DFT results

formula, functional, remark, result
intralayer Co interstitial in free-standing monolayer 1T-PtSe2, dielectric-dependent range-separated hybrid r2SCAN, -, most stable charge state for E_F at midgap 0.00 e; highest stable charge state 1 e; most negative stable charge state -1 e
B on In's site in free-standing monolayer InSe, HSE, a charge is only barely stable, most stable charge state for E_F at midgap 0.00 e; highest stable charge state 1 e; most negative stable charge state 0.00 e
complex of Mo_S and an adjacent in-plane V_S in a free-standing 2H-phase MoS2 monolayer, rev-vdW-DF2, -, most stable charge state for E_F at midgap 0.00 e
in-layer O interstitial defect in free-standing ML 2H-MoSe2, r2SCAN+rVV10, -, most stable charge state for E_F at midgap 0.00 e
O_Se–V_Se complex with the vacancy across the layer in free-standing monolayer 2H-WSe2, HSE, -, most stable charge state for E_F at midgap 0.00 e; highest stable charge state 0.00 e; most negative stable charge state -1 e
Ti_ad on free-standing ML phosphorene, dielectric-dependent range-separated hybrid r2SCAN, -, most stable charge state for E_F at midgap 0.00 e; highest stable charge state 1 e; most negative stable charge state 0.00 e
Sb atom adsorbed on the surface of a freestanding 1T-SnSe2 monolayer, dielectric-dependent range-separated hybrid r2SCAN, a further charge may be stable, most stable charge state for E_F at midgap 1 e; highest stable charge state 2 e; most negative stable charge state 0.00 e
Sn-for-Ge substitution in suspended single-layer GeSe with puckered (phosphorene-like) structure, dielectric-dependent range-separated hybrid r2SCAN, -, most stable charge state for E_F at midgap 0.00 e; only thermodynamically stable charge state 0.00 e
complex of W-site vanadium and a neighboring hydrogen adatom in freestanding single-layer 2H-WS2, r2SCAN+rVV10, -, most stable charge state for E_F at midgap 0.00 e
Bi atom adsorbed on the surface of a freestanding 1T-ZrSe2 monolayer, HSE, -, most stable charge state for E_F at midgap 1 e; highest stable charge state 2 e; most negative stable charge state 0.00 e
O on S's site in free-standing monolayer 1T-ZrS2, rev-vdW-DF2, -, most stable charge state for E_F at midgap 0.00 e
free-standing 2H-MoTe2 monolayer containing Re_Mo beside V_Te, HSE, -, most stable charge state for E_F at midgap 0.00 e; highest stable charge state 1 e; most negative stable charge state -1 e
molybdenum atom replacing hafnium in a free-standing 1T-HfSe2 monolayer, r2SCAN+rVV10, -, most stable charge state for E_F at midgap -1 e
substitutional O at an inner N site in a freestanding WSi2N4 monolayer, rev-vdW-DF2, -, most stable charge state for E_F at midgap 1 e
Na on B's site in free-standing monolayer h-BN, HSE, -, most stable charge state for E_F at midgap 0.00 e; highest stable charge state 0.00 e; most negative stable charge state -2 e
an adatom of Pt on free-standing monolayer 1T-HfS2, dielectric-dependent range-separated hybrid r2SCAN, -, most stable charge state for E_F at midgap 0.00 e; highest stable charge state 2 e; most negative stable charge state -1 e
Te-substitutional N in freestanding ML 2H-WTe2, dielectric-dependent range-separated hybrid r2SCAN, a charge is only barely stable, most stable charge state for E_F at midgap -1 e; highest stable charge state 1 e; most negative stable charge state -1 e
Mg on Ga's site in free-standing monolayer GaS, HSE, -, most stable charge state for E_F at midgap -1 e; highest stable charge state 1 e; most negative stable charge state -1 e
Ti atom adsorbed on the surface of a freestanding 1T-PtS2 monolayer, r2SCAN+rVV10, -, most stable charge state for E_F at midgap 0.00 e